DFT results

formula & symmetry & case & functional & work function φ [eV] \\
\hline
Zr3NiCu2Al3 & P-62m & (10-10) surface, 5.6 Å film & LDA & 3.62 \\